Simulation summary

According to ωB97M-V/SMD//B3LYP-D4, ScF2(H2O)-OSc(OH)2(H2O) (solvent: water) (initial state, bond at the dash not yet attacked) has a bond order (Wiberg) of the Sc–O linkage to the departing fragment of 0.50, a charge of the central Sc in Knizia's intrinsic atomic orbital scheme of 1.57 e, an IAO atomic charge on the departing O atom of -0.85 e, a highest occupied MO energy of -11.010 eV and a LUMO eigenvalue (state may have diffuse character) of 0.459 eV.